compound	case	functional	DOS within ~0.2 eV of EF [states/eV per atom]
intermetallic Mg2LaZn2Sn2	thin film exposing the (11-20) face, about 9 Å thick (on the ordered crystal's own axes)	SOGGA	0.416